First-principles data

formula; case; method; remark; energy of the most stable bound state found, relative to the separated reactants [eV]; ΔE_reaction, most strongly bound state found to noninteracting products [eV]
amorphous HfOF2; ligand transfer F* + SiCl2(CH3)2 → Cl* + SiFCl(CH3)2, which hands Cl to a top Hf atom (originally bonded to 6 F), 1.39 nm² cell; rev-vdW-DF2//r2SCAN+rVV10; "not checked against measurements; one site of one small amorphous model"; -1.10; 0.94